## Mo((CH3)3CN)2Cl2/CH3CH2OH thermal ALD process for Mo on Mo(110), doses: 10 Pa for 2 s then 100 Pa for 10 s, with 5 s purges
a mean-field microkinetic model on r2SCAN+rVV10//rev-vdW-DF2 (worse than guessing on published processes) results
remark: this model missed its lab check; the model has no sink for the precursor's carbon, so any that stays limits growth; no growth of Mo, with solid C favoured; that may be false, as this functional puts deposition too far uphill
net growth per cycle of molybdenum at a deposition temperature of 100 °C: 0.00 atoms/nm²
net growth per cycle of molybdenum at a deposition temperature of 200 °C: 0.00 atoms/nm²
net growth per cycle of molybdenum at a deposition temperature of 300 °C: 0.00 atoms/nm²
net growth per cycle of molybdenum at a deposition temperature of 400 °C: 0.00 atoms/nm²